First-principles data

## Ag3Au3In2 (No. 5), biaxially strained by +3% in the (001) plane
PBEsol results
average volume per atom: 18.2 Å3/atom

## Pb4Cu4TeSSe4 (No. 2), biaxially strained by -1.2% in the (100) plane
PBEsol results
average volume per atom: 22.4 Å3/atom

## Cu4Sb4Se3STe4 (No. 6), biaxially strained by -1% in the (001) plane
r2SCAN+D3(BJ) results
average volume per atom: 24.8 Å3/atom

## Nb2MoPt (No. 123)
r2SCAN results
average volume per atom: 16.7 Å3/atom